bare Cu(111) versus methylated amorphous SiO2 (a model of SiOCH), with 2.8 Si-CH3 and 1.4 OH per nm², initial uptake of tricarbonyl(2,3-dimethylbutadiene)ruthenium after the inhibitor butanethiol (100 Pa; a layer with a one-molecule gap in each cell wherever it stays), precursor at 10 Pa by transition-state theory on r²SCAN+rVV10 (no better than guessing on published processes) (remark: this method missed its lab check on sticking probabilities; first steps on ideal surfaces, not a film's selectivity; one patch of a glass that a learned potential made; the slab may have a lower form; this approach missed its lab check on selectivity; uptake on Cu(111) is rough; uptake on SiOCH may be too low) → log10(R_Cu(111)/R_SiOCH) for uptake at 150 °C -19.4